{"compound": "monoclinic (P21/c) Hf0.5Zr0.5O2 with Ca on 6.25% of the cation sites and compensating vacancies on 3.12% of the O sites", "system": "stress-free, one quasi-random Hf15Zr15Ca2O62 cell", "method": "hybrid DFT (HSE06)", "remark": "not checked against measurements", "calculated E_gap (counting any defect levels) [eV]": 5.38}
{"compound": "free-standing ZrO2 slab (parent phase: monoclinic P21/c, orientation: (-101), cation layers: 8)", "system": "NH3 coverage of 3 per 35 Å² on each side", "method": "r2SCAN+rVV10", "remark": "not checked against measurements; some molecules are loosely bound and turn easily; sensitive to the arrangement of H", "average bond length in cation layer 7 from the surface with the higher vacuum level [angstrom]": 2.144, "average bond length in cation layer 8 from the surface with the higher vacuum level [angstrom]": 2.163}